First-principles data

Within collision theory for hard spheres 5 Å across, the gas-phase reaction WCl5 + Si(O)(OSiH3)2 → W(OSiCl(OSiH3)2)Cl4 (second reactant: a molecular model of a silanone, which is an Si=O; surface modeled: silica) (remark: not checked against measurements; no saddle was found, and the real rate may be far lower) is found to have a base-10 logarithm of an upper limit to the limiting high-pressure rate constant k_∞ in cm³ molecule⁻¹ s⁻¹ at 100 °C of -9.7, a base-10 logarithm of an upper limit to the limiting high-pressure rate constant k_∞ in cm³ molecule⁻¹ s⁻¹ at 200 °C of -9.6, a base-10 logarithm of an upper limit to the limiting high-pressure rate constant k_∞ in cm³ molecule⁻¹ s⁻¹ at 300 °C of -9.6 and a base-10 logarithm of an upper limit to the limiting high-pressure rate constant k_∞ in cm³ molecule⁻¹ s⁻¹ at 400 °C of -9.5. Within collision theory for hard spheres 5 Å across, the gas-phase oxidative addition Ir(C2H4)(acac) + SiH4 → IrH(C2H4)(SiH3)(acac) (acac: acetylacetonate) (remark: not checked against measurements; no saddle was found, and the real rate may be far lower; may be far slower at low pressure) is found to have a base-10 logarithm of an upper limit to the limiting high-pressure rate constant k_∞ in cm³ molecule⁻¹ s⁻¹ at 100 °C of -9.4, a base-10 logarithm of an upper limit to the limiting high-pressure rate constant k_∞ in cm³ molecule⁻¹ s⁻¹ at 200 °C of -9.3, a base-10 logarithm of an upper limit to the limiting high-pressure rate constant k_∞ in cm³ molecule⁻¹ s⁻¹ at 300 °C of -9.3 and a base-10 logarithm of an upper limit to the limiting high-pressure rate constant k_∞ in cm³ molecule⁻¹ s⁻¹ at 400 °C of -9.3. the reaction of CuI with HCOOH to form Cu(HCOO) and HI in the gas phase was studied in collision-limit rate theory on CCSD(T)//ωB97X-D3(BJ) (remark: the same calculation in ωB97M-V missed its lab check on rates; no saddle was found, and the real rate may be far lower), where its base-10 logarithm of an upper limit to the limiting high-pressure rate constant k_∞ in cm³ molecule⁻¹ s⁻¹ at 100 °C equals -21.0, its base-10 logarithm of an upper limit to the limiting high-pressure rate constant k_∞ in cm³ molecule⁻¹ s⁻¹ at 200 °C equals -18.6, its base-10 logarithm of an upper limit to the limiting high-pressure rate constant k_∞ in cm³ molecule⁻¹ s⁻¹ at 300 °C equals -17.0 and its base-10 logarithm of an upper limit to the limiting high-pressure rate constant k_∞ in cm³ molecule⁻¹ s⁻¹ at 400 °C equals -15.9. Within collision-limit rate theory on ωB97M-V//ωB97X-D3(BJ), the gas-phase reaction HfCl4 + Si(NH2)(OSiH3)3 → Hf(NHSi(OSiH3)3)Cl3 + HCl (second reactant: a molecular model of an amino group on oxide; surface modeled: silicon oxynitride) (remark: not checked against measurements; no saddle was found, and the real rate may be far lower; the pair has a much lower bound form, so the molecule may stay on the site instead; the new group bends back onto the metal, which a surface may not allow; a second search found a slower path, over a saddle) is found to have a base-10 logarithm of an upper limit to the limiting high-pressure rate constant k_∞ in cm³ molecule⁻¹ s⁻¹ at 100 °C of -15.2, a base-10 logarithm of an upper limit to the limiting high-pressure rate constant k_∞ in cm³ molecule⁻¹ s⁻¹ at 200 °C of -14.6, a base-10 logarithm of an upper limit to the limiting high-pressure rate constant k_∞ in cm³ molecule⁻¹ s⁻¹ at 300 °C of -14.1 and a base-10 logarithm of an upper limit to the limiting high-pressure rate constant k_∞ in cm³ molecule⁻¹ s⁻¹ at 400 °C of -13.8. Within collision-limit rate theory on PBE0-D3(BJ)//ωB97X-D3(BJ), the gas-phase ligand exchange InCp + AlH3 → InH + AlH2Cp (remark: not checked against measurements; no saddle was found, and the real rate may be far lower; one step's saddle wasn't found in DFT) is found to have a base-10 logarithm of an upper limit to the limiting high-pressure rate constant k_∞ in cm³ molecule⁻¹ s⁻¹ at 100 °C of -19.2, a base-10 logarithm of an upper limit to the limiting high-pressure rate constant k_∞ in cm³ molecule⁻¹ s⁻¹ at 200 °C of -17.0, a base-10 logarithm of an upper limit to the limiting high-pressure rate constant k_∞ in cm³ molecule⁻¹ s⁻¹ at 300 °C of -15.5 and a base-10 logarithm of an upper limit to the limiting high-pressure rate constant k_∞ in cm³ molecule⁻¹ s⁻¹ at 400 °C of -14.5. Within collision-limit rate theory on PBE0-D3(BJ)//ωB97X-D3(BJ), the gas-phase ligand exchange MoI4 + AlCl3 → MoClI3 + AlCl2I (remark: not checked against measurements; no saddle was found, and the real rate may be far lower) is found to have a base-10 logarithm of an upper limit to the limiting high-pressure rate constant k_∞ in cm³ molecule⁻¹ s⁻¹ at 100 °C of -11.0, a base-10 logarithm of an upper limit to the limiting high-pressure rate constant k_∞ in cm³ molecule⁻¹ s⁻¹ at 200 °C of -10.5, a base-10 logarithm of an upper limit to the limiting high-pressure rate constant k_∞ in cm³ molecule⁻¹ s⁻¹ at 300 °C of -10.1 and a base-10 logarithm of an upper limit to the limiting high-pressure rate constant k_∞ in cm³ molecule⁻¹ s⁻¹ at 400 °C of -9.9. the gas-phase protolysis Ti(N(CH3)2)4 + HCOOH → Ti(N(CH3)2)3(HCOO) + HN(CH3)2 was studied in collision theory for hard spheres 5 Å across (remark: not checked against measurements; no saddle was found, and the real rate may be far lower), where its base-10 logarithm of an upper limit to the limiting high-pressure rate constant k_∞ in cm³ molecule⁻¹ s⁻¹ at 100 °C equals -9.4, its base-10 logarithm of an upper limit to the limiting high-pressure rate constant k_∞ in cm³ molecule⁻¹ s⁻¹ at 200 °C equals -9.4, its base-10 logarithm of an upper limit to the limiting high-pressure rate constant k_∞ in cm³ molecule⁻¹ s⁻¹ at 300 °C equals -9.4 and its base-10 logarithm of an upper limit to the limiting high-pressure rate constant k_∞ in cm³ molecule⁻¹ s⁻¹ at 400 °C equals -9.3. Within collision-limit rate theory on CCSD(T)//ωB97X-D3(BJ), the gas-phase ligand exchange WO2Cl2 + BH3 → WH(O)2Cl + BH2Cl (remark: not checked against measurements; no saddle was found, and the real rate may be far lower) is found to have a base-10 logarithm of an upper limit to the limiting high-pressure rate constant k_∞ in cm³ molecule⁻¹ s⁻¹ at 100 °C of -12.3, a base-10 logarithm of an upper limit to the limiting high-pressure rate constant k_∞ in cm³ molecule⁻¹ s⁻¹ at 200 °C of -11.4, a base-10 logarithm of an upper limit to the limiting high-pressure rate constant k_∞ in cm³ molecule⁻¹ s⁻¹ at 300 °C of -10.8 and a base-10 logarithm of an upper limit to the limiting high-pressure rate constant k_∞ in cm³ molecule⁻¹ s⁻¹ at 400 °C of -10.4. the gas-phase ligand exchange TiF4 + Al(CH3)2Cl → TiClF3 + Al(CH3)2F was studied in collision-limit rate theory on CCSD(T)//ωB97X-D3(BJ) (remark: not checked against measurements; no saddle was found, and the real rate may be far lower), where its base-10 logarithm of an upper limit to the limiting high-pressure rate constant k_∞ in cm³ molecule⁻¹ s⁻¹ at 100 °C equals -9.6, its base-10 logarithm of an upper limit to the limiting high-pressure rate constant k_∞ in cm³ molecule⁻¹ s⁻¹ at 200 °C equals -9.5, its base-10 logarithm of an upper limit to the limiting high-pressure rate constant k_∞ in cm³ molecule⁻¹ s⁻¹ at 300 °C equals -9.5 and its base-10 logarithm of an upper limit to the limiting high-pressure rate constant k_∞ in cm³ molecule⁻¹ s⁻¹ at 400 °C equals -9.4. Within collision-limit rate theory on r2SCAN-D4//ωB97X-D3(BJ), the gas-phase reaction Al(CH3CH(CH3)O)(CH3)2 + Si(OH)(OSiH3)3 → Al(CH3)2(OH) + Si(OSiH3)3(OCH(CH3)2) (second reactant: a molecular model of a lone silanol; surface modeled: silica) (remark: not checked against measurements; no saddle was found, and the real rate may be far lower) is found to have a base-10 logarithm of an upper limit to the limiting high-pressure rate constant k_∞ in cm³ molecule⁻¹ s⁻¹ at 100 °C of -10.0, a base-10 logarithm of an upper limit to the limiting high-pressure rate constant k_∞ in cm³ molecule⁻¹ s⁻¹ at 200 °C of -10.1, a base-10 logarithm of an upper limit to the limiting high-pressure rate constant k_∞ in cm³ molecule⁻¹ s⁻¹ at 300 °C of -10.1 and a base-10 logarithm of an upper limit to the limiting high-pressure rate constant k_∞ in cm³ molecule⁻¹ s⁻¹ at 400 °C of -10.2. the gas-phase oxidative addition Ru(PhEt) + SiH4 → RuH(PhEt)(SiH3) (PhEt: ethylbenzene) was studied in collision theory for hard spheres 5 Å across (remark: not checked against measurements; no saddle was found, and the real rate may be far lower; needs a change of spin, so may be far slower; may be far slower at low pressure), where its upper limit of log10 of the reaction rate constant in cm³ per molecule per second (S = 1 pathway, 100 °C, P → ∞) equals -9.4, its upper limit of log10 of the reaction rate constant in cm³ per molecule per second (S = 1 pathway, 200 °C, P → ∞) equals -9.3, its upper limit of log10 of the reaction rate constant in cm³ per molecule per second (S = 1 pathway, 300 °C, P → ∞) equals -9.3 and its upper limit of log10 of the reaction rate constant in cm³ per molecule per second (S = 1 pathway, 400 °C, P → ∞) equals -9.3. Within collision-limit rate theory on PBE0-D3(BJ)//ωB97X-D3(BJ), the gas-phase ligand exchange Ni(CH2CHCH2)Cp + Al(CH3)2Cl → NiCpCl + Al(CH2CHCH2)(CH3)2 (remark: not checked against measurements; no saddle was found, and the real rate may be far lower; one step's saddle wasn't found in DFT; needs a change of spin, so may be far slower) is found to have an upper limit of log10 of the reaction rate constant in cm³ per molecule per second (S = 1 pathway, 100 °C, P → ∞) of -19.5, an upper limit of log10 of the reaction rate constant in cm³ per molecule per second (S = 1 pathway, 200 °C, P → ∞) of -17.2, an upper limit of log10 of the reaction rate constant in cm³ per molecule per second (S = 1 pathway, 300 °C, P → ∞) of -15.6 and an upper limit of log10 of the reaction rate constant in cm³ per molecule per second (S = 1 pathway, 400 °C, P → ∞) of -14.6. Within collision-limit rate theory on r2SCAN-D4//ωB97X-D3(BJ), the ligand redistribution HfF₄(g) + AlH(CH₃)₂(g) → HfHF₃(g) + Al(CH₃)₂F(g) (remark: not checked against measurements; no saddle was found, and the real rate may be far lower; one step's saddle wasn't found in DFT; the pair may be trapped as a complex) is found to have a base-10 logarithm of an upper limit to the limiting high-pressure rate constant k_∞ in cm³ molecule⁻¹ s⁻¹ at 100 °C of -11.9, a base-10 logarithm of an upper limit to the limiting high-pressure rate constant k_∞ in cm³ molecule⁻¹ s⁻¹ at 200 °C of -11.2, a base-10 logarithm of an upper limit to the limiting high-pressure rate constant k_∞ in cm³ molecule⁻¹ s⁻¹ at 300 °C of -10.8 and a base-10 logarithm of an upper limit to the limiting high-pressure rate constant k_∞ in cm³ molecule⁻¹ s⁻¹ at 400 °C of -10.5. the ligand redistribution TiCl₄(g) + AlI₃(g) → TiCl₃I(g) + AlClI₂(g) was studied in collision-limit rate theory on ωB97M-V//ωB97X-D3(BJ) (remark: not checked against measurements; no saddle was found, and the real rate may be far lower), where its base-10 logarithm of an upper limit to the limiting high-pressure rate constant k_∞ in cm³ molecule⁻¹ s⁻¹ at 100 °C equals -9.8, its base-10 logarithm of an upper limit to the limiting high-pressure rate constant k_∞ in cm³ molecule⁻¹ s⁻¹ at 200 °C equals -9.7, its base-10 logarithm of an upper limit to the limiting high-pressure rate constant k_∞ in cm³ molecule⁻¹ s⁻¹ at 300 °C equals -9.7 and its base-10 logarithm of an upper limit to the limiting high-pressure rate constant k_∞ in cm³ molecule⁻¹ s⁻¹ at 400 °C equals -9.6. Within collision-limit rate theory on PBE0-D3(BJ)//ωB97X-D3(BJ), the gas-phase ligand exchange Sc(N(CH3)2)3 + AlH3 → ScH(N(CH3)2)2 + AlH2(N(CH3)2) (remark: not checked against measurements; no saddle was found, and the real rate may be far lower; the pair may be trapped as a complex) is found to have a base-10 logarithm of an upper limit to the limiting high-pressure rate constant k_∞ in cm³ molecule⁻¹ s⁻¹ at 100 °C of -9.4, a base-10 logarithm of an upper limit to the limiting high-pressure rate constant k_∞ in cm³ molecule⁻¹ s⁻¹ at 200 °C of -9.4, a base-10 logarithm of an upper limit to the limiting high-pressure rate constant k_∞ in cm³ molecule⁻¹ s⁻¹ at 300 °C of -9.3 and a base-10 logarithm of an upper limit to the limiting high-pressure rate constant k_∞ in cm³ molecule⁻¹ s⁻¹ at 400 °C of -9.3. the insertion HfCl₄(g) + SiCl₂(g) → Hf(SiCl₃)Cl₃(g) was studied in collision-limit rate theory on PBE0-D3(BJ)//ωB97X-D3(BJ) (remark: the same calculation in ωB97M-V missed its lab check on rates; no saddle was found, and the real rate may be far lower; may be far slower at low pressure; the bond is only partly broken in the product), where its base-10 logarithm of an upper limit to the limiting high-pressure rate constant k_∞ in cm³ molecule⁻¹ s⁻¹ at 100 °C equals -9.6, its base-10 logarithm of an upper limit to the limiting high-pressure rate constant k_∞ in cm³ molecule⁻¹ s⁻¹ at 200 °C equals -9.6, its base-10 logarithm of an upper limit to the limiting high-pressure rate constant k_∞ in cm³ molecule⁻¹ s⁻¹ at 300 °C equals -9.9 and its base-10 logarithm of an upper limit to the limiting high-pressure rate constant k_∞ in cm³ molecule⁻¹ s⁻¹ at 400 °C equals -10.4. Within collision theory for hard spheres 5 Å across, the insertion AlCl₃(g) + SiH₂(g) → Al(SiH₂Cl)Cl₂(g) (remark: not checked against measurements; no saddle was found, and the real rate may be far lower; may be far slower at low pressure) is found to have a base-10 logarithm of an upper limit to the limiting high-pressure rate constant k_∞ in cm³ molecule⁻¹ s⁻¹ at 100 °C of -9.4, a base-10 logarithm of an upper limit to the limiting high-pressure rate constant k_∞ in cm³ molecule⁻¹ s⁻¹ at 200 °C of -9.3, a base-10 logarithm of an upper limit to the limiting high-pressure rate constant k_∞ in cm³ molecule⁻¹ s⁻¹ at 300 °C of -9.3 and a base-10 logarithm of an upper limit to the limiting high-pressure rate constant k_∞ in cm³ molecule⁻¹ s⁻¹ at 400 °C of -9.2. Within collision-limit rate theory on CCSD(T)//ωB97X-D3(BJ), the gas-phase oxidative addition CoCp(CO) + SiH4 → CoH(SiH3)Cp(CO) (remark: the same calculation in ωB97M-V missed its lab check on rates; no saddle was found, and the real rate may be far lower; a large T1 diagnostic; needs a change of spin, so may be far slower; may be far slower at low pressure) is found to have a log₁₀ k_∞ at 100 °C (upper limit, singlet PES, k_∞ in cm³ molec⁻¹ s⁻¹) of -9.4, a log₁₀ k_∞ at 200 °C (upper limit, singlet PES, k_∞ in cm³ molec⁻¹ s⁻¹) of -9.3, a log₁₀ k_∞ at 300 °C (upper limit, singlet PES, k_∞ in cm³ molec⁻¹ s⁻¹) of -9.3 and a log₁₀ k_∞ at 400 °C (upper limit, singlet PES, k_∞ in cm³ molec⁻¹ s⁻¹) of -9.2. the ligand redistribution AlH(CH₃)₂(g) + AlI₃(g) → Al(CH₃)₂I(g) + AlHI₂(g) was studied in collision theory for hard spheres 5 Å across (remark: not checked against measurements; no saddle was found, and the real rate may be far lower), where its base-10 logarithm of an upper limit to the limiting high-pressure rate constant k_∞ in cm³ molecule⁻¹ s⁻¹ at 100 °C equals -9.5, its base-10 logarithm of an upper limit to the limiting high-pressure rate constant k_∞ in cm³ molecule⁻¹ s⁻¹ at 200 °C equals -9.5, its base-10 logarithm of an upper limit to the limiting high-pressure rate constant k_∞ in cm³ molecule⁻¹ s⁻¹ at 300 °C equals -9.4 and its base-10 logarithm of an upper limit to the limiting high-pressure rate constant k_∞ in cm³ molecule⁻¹ s⁻¹ at 400 °C equals -9.4. Within collision theory for hard spheres 5 Å across, the gas-phase oxidative addition of SiH₄ to Rh(Me-amd)(CO) to give RhH(Me-amd)(SiH₃)(CO) (Me-amd: N,N'-dimethylacetamidinate) (remark: not checked against measurements; no saddle was found, and the real rate may be far lower; may be far slower at low pressure) is found to have a base-10 logarithm of an upper limit to the limiting high-pressure rate constant k_∞ in cm³ molecule⁻¹ s⁻¹ at 100 °C of -9.4, a base-10 logarithm of an upper limit to the limiting high-pressure rate constant k_∞ in cm³ molecule⁻¹ s⁻¹ at 200 °C of -9.3, a base-10 logarithm of an upper limit to the limiting high-pressure rate constant k_∞ in cm³ molecule⁻¹ s⁻¹ at 300 °C of -9.3 and a base-10 logarithm of an upper limit to the limiting high-pressure rate constant k_∞ in cm³ molecule⁻¹ s⁻¹ at 400 °C of -9.3. the gas-phase protolysis NiCl2 + CH3OH → Ni(CH3O)Cl + HCl was studied in collision-limit rate theory on ωB97M-V//ωB97X-D3(BJ) (remark: this method missed its lab check on rates; no saddle was found, and the real rate may be far lower), where its base-10 logarithm of an upper limit to the limiting high-pressure rate constant k_∞ in cm³ molecule⁻¹ s⁻¹ at 100 °C equals -16.7, its base-10 logarithm of an upper limit to the limiting high-pressure rate constant k_∞ in cm³ molecule⁻¹ s⁻¹ at 200 °C equals -15.0, its base-10 logarithm of an upper limit to the limiting high-pressure rate constant k_∞ in cm³ molecule⁻¹ s⁻¹ at 300 °C equals -13.9 and its base-10 logarithm of an upper limit to the limiting high-pressure rate constant k_∞ in cm³ molecule⁻¹ s⁻¹ at 400 °C equals -13.1. Within collision-limit rate theory on CCSD(T)//ωB97X-D3(BJ), the gas-phase ligand-exchange reaction ScBr₃ + SiH₃N(CH₃)₂ → Sc(N(CH₃)₂)Br₂ + SiH₃Br (remark: not checked against measurements; no saddle was found, and the real rate may be far lower; the pair may be trapped as a complex) is found to have a base-10 logarithm of an upper limit to the limiting high-pressure rate constant k_∞ in cm³ molecule⁻¹ s⁻¹ at 100 °C of -15.6, a base-10 logarithm of an upper limit to the limiting high-pressure rate constant k_∞ in cm³ molecule⁻¹ s⁻¹ at 200 °C of -14.3, a base-10 logarithm of an upper limit to the limiting high-pressure rate constant k_∞ in cm³ molecule⁻¹ s⁻¹ at 300 °C of -13.5 and a base-10 logarithm of an upper limit to the limiting high-pressure rate constant k_∞ in cm³ molecule⁻¹ s⁻¹ at 400 °C of -12.9.